Calculated properties

tetragonal Al2InLa9 (space group P4/mmm) by rSCAN => near-Fermi-level density of states (DOS, window half-width ≈ 0.4 eV) 1.169 states/eV per atom